Calculated properties

At the DFT-HSE06 level, PbBi2TiO6 in Pmm2 shows a calculated minimum direct band gap of 2.815 eV.
At the SCAN level, SnGeO2 in P4/nmm (-3% biaxial strain in the (001) plane) shows a calculated minimum direct band gap of 2.163 eV.
At the HSE06@PBE level, SnSi2O6 in C222 (biaxial ε_∥ = +4.5%, (001) plane) shows a calculated minimum direct band gap of 5.093 eV.
At the HSE06@PBE level, PbHg4S5 in Imm2 shows a calculated minimum direct band gap of 1.448 eV.
At the DFT-r2SCAN level, wurtzite AlAs shows a calculated minimum direct band gap of 2.290 eV. Experiment gives AlAs (F-43m) a smallest direct gap of 3.13 eV (Γ point).
According to PBE0@PBE, PbBi2SnO6 in R32 (at a pressure of 7.5 GPa) has a calculated minimum direct band gap of 2.310 eV.
At the DFT-r2SCAN level, zinc-blende CdTe (uniaxial [001] strain of -1.6%) shows a calculated minimum direct band gap of 1.127 eV. Experiment gives unstrained CdTe (sphalerite, F-43m) a band gap of 1.5 eV (at Γ).
At the GW (G0W0 from PBE) level, SiC3 in P-4m2 (+4.5% biaxial strain in the (001) plane) shows a calculated minimum direct band gap of 2.563 eV.
According to HSE06@PBE, Mg3Zn5S8 in Pm (biaxial ε_∥ = +1%, (100) plane) has a calculated minimum direct band gap of 3.442 eV.
According to rSCAN, TiSnS3Se in P3m1 has a calculated minimum direct band gap of 0.260 eV.
At the DFT-PBEsol level, Na2TeO3 in Pma2 shows a calculated minimum direct band gap of 3.178 eV.
At the PBE0@PBE level, 1T-SnSSe (at a pressure of 0.5 GPa) shows a calculated minimum direct band gap of 2.607 eV.
According to HSE06@PBE, GaN in P63/mmc has a calculated minimum direct band gap of 2.718 eV. As measured, GaN (2H, P63mc) has a band gap of 3.39 eV (direct).
At the PBEsol0 level, Al2AsSb in R3m shows a calculated minimum direct band gap of 1.684 eV.
At the r2SCAN+D3(BJ) level, Cs2RbI3 in I4/mmm (-1.5% uniaxial strain along [001]) shows a calculated minimum direct band gap of 4.551 eV.
At the GW (G0W0 from PBE) level, InAlO3 in Imma shows a calculated minimum direct band gap of 3.502 eV.